Compound	Symmetry	Case	Method	Remark	Result	expt.
PtPdF$_{6}$	R$\bar{3}$	-0.5% uniaxial strain along [0001]	DFT (PBEsol)	-	average DOS within approximately ±0.2 eV of the Fermi level 1.167 states/eV per atom; E(ε) − E(0) 0.047 meV/atom; axial stress under uniaxial loading (tensile positive) -0.172 GPa	-
InScN$_{2}$	P3m1	at 4 GPa	hybrid DFT (HSE06)	-	theoretical minimum vertical band gap 2.563 eV	-
Au$_{4}$PdY	R3m	-	WC	-	average DOS within approximately ±0.2 eV of the Fermi level 0.487 states/eV per atom	-
In$_{3}$Pd$_{3}$Pt$_{3}$Sc$_{2}$Zr	Imm2	-	DFT (r2SCAN)	-	a-axis length 4.638 Å; unit-cell edge length b 13.92 Å; unit-cell edge length c 6.552 Å; ρ 11.23 g/cm3; average distance from each atom to its closest neighbor 2.823 Å; shortest Pt nearest-neighbour distance 2.813 Å	-
In$_{8}$Bi$_{2}$NiCu	I4/mmm	-	r²SCAN+rVV10	-	average DOS within approximately ±0.4 eV of the Fermi level 0.417 states/eV per atom	-
ZnAgSr$_{2}$	Amm2	-	DFT (r2SCAN)	-	formation energy from the elements -0.24 eV atom⁻¹	-
NbAlMg$_{2}$O$_{6}$	R3	-	DFT (PBEsol)	-	mean atomic volume 10.1 Å^3/atom	-
Al$_{2}$Ga$_{3}$P$_{2}$Sb$_{3}$	R3m	+4.5% shear strain between [11-20] and [1-100]	PET-OMat-S (machine-learned potential)	-	lowest optical phonon frequency at Γ (imaginary shown as negative) 33.66 cm⁻¹	-
Mg6IrRh2	P-3m1	-	DFT (PBEsol)	-	average DOS within approximately ±0.2 eV of the Fermi level 0.322 states/eV per atom; shear modulus (VRH average) 45.11 GPa; VRH Young's modulus 115.5 GPa; single-crystal elastic constant C11 169.8 GPa; single-crystal elastic constant C12 68.05 GPa; single-crystal elastic constant C13 40.10 GPa	-
In$_{2}$Cu$_{3}$Ni	P$\bar{3}$m1	+1.2% biaxial strain in the (10-10) plane	MACE-MPA-0 (machine-learned potential)	-	E(ε) − E(0) 1.242 meV/atom; ⟨σ$_{∥}$⟩ (tension positive) 1.167 GPa	-
PbOs$_{2}$Ti	Fm$\bar{3}$m	-	HISS	-	mean atomic volume 15.8 Å^3/atom	-
AuAlSe2	R-3m	-	PET-OMat-S (machine-learned potential)	-	formation energy from the elements -0.53 eV atom⁻¹	-
InNiAu$_{2}$	I$\bar{4}$m2	-	SevenNet-0 (machine-learned potential)	-	B$_{0}$ 114 GPa	-
AlZn$_{2}$Y	R$\bar{3}$m	-	DFT (PBEsol)	-	B$_{0}$ 76 GPa	-
CaO	P42/mnm	-	hybrid DFT (HSE06)	-	theoretical minimum vertical band gap 4.503 eV	CaO (phase not stated): smallest direct gap = 6.88 eV (2 K, at X)
In$_{2}$B$_{3}$AsBi$_{4}$	R3m	-	DFT (LDA)	-	mean atomic volume 23.2 Å^3/atom	-
RuAsP	Pmn2$_{1}$	+3% biaxial strain in the (001) plane, other dimensions held	DFT (r2SCAN)	-	E(ε) − E(0) 35.95 meV/atom; ⟨σ$_{∥}$⟩ (tension positive) 11.56 GPa	-
triiron aluminide	Fm$\bar{3}$m	+3.6% biaxial strain in the (111) plane, other dimensions held	DFT (r2SCAN)	without LO-TO splitting	highest Γ-point phonon frequency 338 cm⁻¹	-
PdV$_{3}$Ti$_{2}$	R$\bar{3}$m	on the lattice of Ti2V3Ni	DFT (r2SCAN)	without LO-TO splitting	highest Γ-point phonon frequency 419 cm⁻¹	-
Pb$_{3}$SiO$_{6}$	R$\bar{3}$	-	RPA@r²SCAN	-	formation energy from the elements -1.53 eV atom⁻¹	-
Al$_{3}$Ga$_{3}$Te$_{2}$SeS$_{3}$	P31m	-	MACE-MPA-0+D3(BJ) (machine-learned potential)	-	shear modulus (VRH average) 11.39 GPa; VRH Young's modulus 28.63 GPa; maximum phonon frequency at Γ (simulation cell) 383.8 cm⁻¹; mixing enthalpy with respect to P3m1 GaAlTeS and P3m1 GaAlSeS 0.659 meV/atom; ν$_{H}$ 0.257	-
HgCdMg$_{2}$Se$_{4}$	Pm	-	DFT (PBEsol)	-	mean Se-site bond distance (CN = 4) 2.638 Å	-
NaLaTe2	R-3m	-	DFT (r2SCAN)	-	hole effective mass m$_{h}$* harmonically averaged over directions 0.886 m0	-
InAlMo2O8	P-3m1	-	DFT (r2SCAN)	-	ρ 3.952 g/cm3; average distance from each atom to its closest neighbor 1.864 Å; a-axis length 5.574 Å; unit-cell edge length c 7.212 Å; mean In-site bond distance (CN = 12) 3.074 Å	-